[r²SCAN+rVV10] clean germanium (001) 2×1 surface under an equibiaxial in-plane strain of +1.5%, reaction Ge2H6(g) → GeH3* + GeH3* (dissociative adsorption; the two halves go to the two atoms of one dimer) at whichever two nearby dimer atoms give the lowest path (bare Ge and bare Ge), surface cell area 2.64 nm² (remark: not checked against measurements): E_ads of the unreacted molecule (negative = bound) = -0.62 eV, reaction energy relative to the separated reactants = -1.98 eV